DFT results

[r2SCAN+rVV10] As2 Ca1 Mg1 Sr1 [Cmc21], (130) surface plane: γ_surf = 0.87 J/m^2
[r2SCAN+DMFT at 600 K with a fixed double counting, paramagnetic] MnCoAl2 [I4/mmm], double counting: fixed, bands: r2scan, kelvin: 600: band gap of the paramagnetic state from DMFT = 0.0 eV, long-time local moment from DMFT = 1.72 μ_B, largest single-axis instantaneous local moment from dynamical mean-field theory = 2.33 μ_B
[r²SCAN] Hg2BeTe3 [Cmc21]: volume per atom = 30.4 Å3/atom
[r2SCAN+U] O39 Sr16 V12 [P1] (remark: the magnetic order is undecided): net magnetic moment μ = 0.03 μB per atom